Computed values

At the r2SCAN+rVV10//rev-vdW-DF2 level, the reaction Ru(cymene)* → Ru* + cymene* on Ru(0001) (cymene: p-cymene) (remark: this method puts whole depositions too far uphill) shows a reaction energy (each species adsorbed separately) of -0.42 eV.

At the RPBE//rev-vdW-DF2 level, the reaction SiHF3* → SiF3* + H* on Rh(111) (remark: not checked against measurements) shows a reaction energy (each species adsorbed separately) of -1.06 eV.

At the rev-vdW-DF2 level, Al(CH3)2Br* dissociation into Al(CH3)Br* and CH3* on Mo(111) (remark: this method puts whole depositions too far uphill) shows a reaction energy (each species adsorbed separately) of 0.05 eV.

At the rev-vdW-DF2 level, the dissociation step *CH3C(CH)CH2 → *CH3CCH2 + *CH on the (100) facet of TiN terminated by both N and Ti (remark: not checked against measurements) shows a reaction energy (each species adsorbed separately) of 1.12 eV.

According to rev-vdW-DF2//r2SCAN+rVV10, the reaction MoOCl4 → MoOCl3* + Cl* at a full inhibitor layer of acetic acid (bound by AcOH → C2H3O2* + ½ H2; 7.4 per nm²), less one molecule per cell, on bare W(110) slab (simulation cell cross-section 1.48 nm²) (remark: not checked against measurements; a product has no bond to the surface, and might desorb; the inhibitors move aside, over an unknown barrier) has a reaction energy (from the separated reactants to the adsorbed products) of -1.42 eV.

According to RPBE//rev-vdW-DF2, the dissociation of adsorbed SiH3F into adsorbed SiH3 and F on Mo/Si-terminated tetragonal MoSi2(110) (remark: not checked against measurements) has a reaction energy (each species adsorbed separately) of 0.34 eV.

At the optB88-vdW//rev-vdW-DF2 level, the reaction SiH3I* → SiH3* + I* on Si-terminated C54-TiSi2(111) precovered with 15.4 Si per nm² (1.36 nm² cell) (remark: not checked against measurements; the surface itself rearranges; the layer rearranges into a lower form than its reference; the layer is metastable) shows a reaction energy (each species adsorbed separately) of -1.69 eV.

At the r2SCAN+rVV10 level, the reaction O-H* + (O)2Zr(NMe2)2* → (O)3Zr(NMe2)* + HNMe2 (later ligand exchange; following O-H* + Zr(NMe2)4 → O-Zr(NMe2)3* + HNMe2 and then O-H* + O-Zr(NMe2)3* → (O)2Zr(NMe2)2* + HNMe2; the grafted Zr is bonded to two O of the surface) on amorphous SiO2 with 4.1 OH per nm² (1.45 nm² cell) (remark: not checked against measurements; one patch of a glass that a learned potential made) shows a reaction energy (to the separated products, at the best site found) of 0.04 eV.

At the PBE0-D3(BJ) on r2SCAN+rVV10 geometries level, the reaction Si-C + H2O → Si-OH + H-C of one molecule with one Si-C bond in a-SiC:H with 42 at.% H (modeled as Si40C44H60) (at a representative 1.88 Å Si–C bond, with the attacked Si coordinated by 4 C, and the leaving C by 2 H and 2 Si at 107°, 108° and 111° to that bond) (remark: the same calculation in r2SCAN+rVV10 missed its lab check on reaction energies; the glass is a bond-switching model) shows a reaction energy (from the free gas and the empty glass, negative if favourable) of 0.58 eV.

According to rev-vdW-DF2//r2SCAN+rVV10, the reaction O-H* + HfCl4 → O-HfCl3* + HCl at a full inhibitor layer of aniline (bound by aniline + OH* → C6H6N* + H2O; 2.3 per nm²) on hydroxylated monoclinic ZrO2(-111), with 4.5 bridging OH per nm² (1.33 nm² cell) (remark: not checked against measurements; the separated products may be too high) has a reaction energy (from the separated reactants to the separated products) of -1.04 eV.

At the RPBE//rev-vdW-DF2 level, the reaction CH3C(O)CCCH2* → CH3CCCCH2* + O* on Ru/Si-terminated CsCl-type RuSi(110) (remark: not checked against measurements) shows a reaction energy (each species adsorbed separately) of 0.72 eV.

According to rev-vdW-DF2, the reaction CCCC* → CCC* + C* on Si-terminated IrSi(011) (axes b < a < c) (remark: not checked against measurements) has a reaction energy (each species adsorbed separately) of 0.95 eV.

According to ωB97M-V//r2SCAN+rVV10, the reaction N-H* + BCl3 → N-BCl2* + HCl on amorphous Si2N2O with 1.7 NH2, 3.4 OH and 3.4 NH per nm² (1.18 nm² cell) (remark: not checked against measurements; its edge-sharing tetrahedra may be unusually reactive; one patch of a glass that a learned potential made; the adsorbed by-product has given its proton to another atom; the slab has a lower form) has a reaction energy (from the separated reactants to the adsorbed products) of -1.09 eV and a desorption energy of the gaseous product of 0.58 eV.

According to rev-vdW-DF2, *C2H4 → *CH2CH + *H on the Co/Si-terminated CoSi2(110) facet (remark: not checked against measurements) has a reaction energy (each species adsorbed separately) of 0.28 eV.

At the ωB97M-V//r2SCAN+rVV10 level, the reaction O-[C3H7Cl2Si]* + Hf(NMe2)4 → O-Hf(NMe2)3* + [C3H7Cl2Si]NMe2* (Hf(NMe2)4 = tetrakis(dimethylamido)hafnium) at a full inhibitor layer of trichloro(propyl)silane (bound by Si(nPr)Cl3 + H* → SiC3H7Cl2* + HCl; 2.5 per nm²) on amorphous HfO2 film surface with an areal OH density of 6.7/nm² (simulation cell cross-section 1.19 nm²) (remark: not checked against measurements; one patch of a glass that a learned potential made; other bonds change too) shows a reaction energy (from the separated reactants to the adsorbed products) of -0.44 eV.

At the rev-vdW-DF2 level, the reaction Mo((CH3)3CN)2(CH3NCH2)(N(CH3)2)* → Mo((CH3)3CN)2(N(CH3)2)* + CH3NCH2* on Si-terminated Mo3Si(110) (remark: this method puts whole depositions too far uphill) shows a reaction energy (each species adsorbed separately) of -0.69 eV.

According to optB88-vdW//r2SCAN+rVV10, the reaction O-H* + MoO2Cl2 → O-MoOCl2(OH)* on amorphous TiO2 film surface with an areal OH density of 4.1/nm² (simulation cell cross-section 1.46 nm²) (remark: not checked against measurements; one patch of a glass that a learned potential made) has a reaction energy (from the separated reactants to the adsorbed products) of -1.11 eV.

At the r2SCAN+rVV10 level, the reaction FC6H4NH2 → C6H5FN* + H* (by N-H scission) on bare Cu(111) (0.88 nm² cell) (remark: not checked against measurements) shows a reaction energy (from the separated reactants to the adsorbed products, with the surface annealed) of -0.79 eV.

According to optB88-vdW//r2SCAN+rVV10, the reaction [C2H3O2]* + Ru(tmm)(CO)3 → [C2H3O2]Ru(tmm)(CO)2* + CO (Ru(tmm)(CO)3 = tricarbonyl(trimethylenemethane)ruthenium) at a full inhibitor layer of acetic acid (bound by AcOH → C2H3O2* + ½ H2; 6.8 per nm²) on bare Co(0001) (1.47 nm² cell) (remark: not checked against measurements; the separated products may be too high) has a reaction energy (from the separated reactants to the separated products) of 0.82 eV.

According to r2SCAN+rVV10, the reaction Si-O + NH3 → Si-NH2 + H-O of one molecule with one Si-O bond in a-Al2SiO5 (at one 1.57 Å bond chosen for a low-energy saddle point, where the Si under attack has 4 O neighbours and the leaving O has 1 Si and 1 Al, its other bond lying at 147° to this one) (remark: this method missed its lab check on reaction energies; a learned potential made the glass; other bonds change too; the search is unsure in glasses with a metal; the attacked bond doesn't fully break) has a reaction energy (from the free gas and the empty glass, negative if favourable) of 0.07 eV.

According to HSE06-D3(BJ)//r2SCAN+rVV10, the reaction N-H* + HfCl4 → N-HfCl3* + HCl at a full inhibitor layer of 1,2-ethanedithiol (bound by ethanedithiol + NH2* → C2H5S2* + NH3; 3.4 per nm²), less one molecule per cell, on amorphous Si3N4 with 4.3×10¹⁴ cm⁻² NH2 and 4.3×10¹⁴ cm⁻² NH (simulation cell cross-section 1.16 nm²) (remark: not checked against measurements; its edge-sharing tetrahedra may be unusually reactive; one patch of a glass that a learned potential made; other bonds change too; the reference layer relaxed to a lower form; the slab has a lower form) has a reaction energy (from the separated reactants to the adsorbed products) of -0.08 eV and a reaction energy (from the separated reactants to the separated products) of 0.06 eV.

According to optB88-vdW//rev-vdW-DF2, *AlFI2 → *AlFI + *I on the Al/Co-terminated CoAl(110) facet (remark: this method puts whole depositions too far uphill; an adsorbate has partly split; a bond is so stretched that an adsorbate may be little more than its pieces) has a reaction energy (each species adsorbed separately) of -0.43 eV.

According to optB88-vdW//rev-vdW-DF2, cyclo[CH(CH3)CH2CH2CH2CH2]_ads → cyclo[C(CH3)CH2CH2CH2CH2]_ads + H_ads at the iridium (211) surface (remark: not checked against measurements) has a reaction energy (each species adsorbed separately) of -0.55 eV.

According to RPBE//r2SCAN+rVV10, the reaction H(g) + SiH3* → SiH2* + H2(g) (abstraction by a radical) at a surface Si atom on 4H-SiC(11-20), otherwise H-terminated (H on an adjacent C, 1.07 nm² surface cell) (remark: not checked against measurements) has a reaction energy (from the separated reactants to the separated products) of -0.92 eV.

At the r2SCAN+rVV10//rev-vdW-DF2 level, the reaction TaCp(CO)4* → TaCp(CO)3* + CO* on Si-terminated TaSi2(10-12) (remark: this method puts whole depositions too far uphill; the surface itself rearranges) shows a reaction energy (each species adsorbed separately) of -1.75 eV.

According to optB88-vdW//r2SCAN+rVV10, the reaction Si-H* + SnCl4 → Si-SnCl3* + HCl on Si(100)-2×1:H, with a single H on every dimer atom (simulation cell cross-section 1.18 nm²) (remark: not checked against measurements) has a reaction energy (from the separated reactants to the separated products) of -0.46 eV.